DFT results

crystal; symmetry; theory; overall nucleus-to-nucleus thickness of the 2D sheet [Å]; stacking period per layer in the parent crystal [Å]; nearest atom-pair distance across the interlayer gap [Å]
TiTe3; Cmcm; r2SCAN+rVV10; 6.55; 10.01; 3.97